Simulation summary

(CH3)2NNH2* → N(CH3)2* + NH2* on NH/Mo(110) (NH precoverage = 10.7 nm⁻²) (1.12 nm² surface supercell) was studied in rev-vdW-DF2 (remark: this method missed its lab check on clean surfaces' barriers; any barrier to entering the layer is left out; further bonds break past the saddle), where its transition-state energy referenced to the vapour-phase reactant equals 0.11 eV.

(CH3)2NNH2* dissociation to CH3N(CH2)NH2* and H* on the Ir(111) surface at a Cp precoverage of 1.9 nm⁻² (1.61 nm² surface supercell) was studied in RPBE//rev-vdW-DF2 (remark: the layer has a lower arrangement that the search missed; any barrier to entering the layer is left out), where its transition-state energy referenced to the vapour-phase reactant equals 0.93 eV.

the reaction Rh(EtCp)(cod)* → Rh(cyclo[C(CHCH3)CHCHCHCH])(cod)* + H* on Rh(111) precovered with 5.7 NH per nm² (1.57 nm² cell, cod: 1,5-cyclooctadiene) was studied in optB88-vdW//rev-vdW-DF2 (remark: the same calculation in rev-vdW-DF2 missed its lab check on clean surfaces' barriers; any barrier to entering the layer is left out), where its transition-state energy referenced to the vapour-phase reactant equals 0.22 eV.

the reaction CH3CH2OH* → CH3CH2O* + H* on Ru(0001) precovered with 1.3 cod per nm² (1.59 nm² cell, cod: 1,5-cyclooctadiene) was studied in rev-vdW-DF2 (remark: this method missed its lab check on clean surfaces' barriers; any barrier to entering the layer is left out), where its transition-state energy referenced to the vapour-phase reactant equals -0.13 eV.